DFT results

- rhombohedral CsRb$_{2}$Ag$_{3}$Bi$_{2}$ (space group R$\bar{3}$m, rhombohedral): r2SCAN meta-GGA bulk modulus 18 GPa
- tetragonal Zr$_{5}$TaZn$_{4}$ (space group P4/mmm, tetragonal): MACE-MPA-0 (machine-learned potential) bulk modulus 106 GPa
- RaBiO2I (space group Cmcm): r2SCAN meta-GGA bulk modulus 35 GPa
- orthorhombic In$_{4}$B$_{4}$P$_{2}$Sb$_{5}$As (space group Fmm2, orthorhombic): PET-OMAD-S (machine-learned potential) bulk modulus 72 GPa
- monoclinic BaCaZn (space group C2/m, monoclinic): DFT (PBEsol) bulk modulus 18 GPa
- tetragonal Mg$_{8}$Ag$_{6}$AlGa (space group I4/mmm, tetragonal): DFT (PBEsol) bulk modulus 66 GPa
- La3PdSn3Ge2 (space group P-62m): PET-MAD-S 1.6 (machine-learned potential) bulk modulus 60 GPa
- orthorhombic ScTa$_{2}$Ru (space group Immm, orthorhombic): PET-OMat-S (machine-learned potential) bulk modulus 162 GPa